rev-vdW-DF2//r2SCAN+rVV10 gives the ligand transfer F* + TiCl4 → Cl* + TiFCl3, which hands Cl to a top Ga atom (originally bonded to 5 F) on GaF3(01-12) at its fivefold site (surface area of 2.01 nm² per cell) (remark: not checked against measurements) a ΔE_ads before reaction (negative if bound) of -1.23 eV and an E(adsorbed products) − E(separated reactants) of -0.70 eV.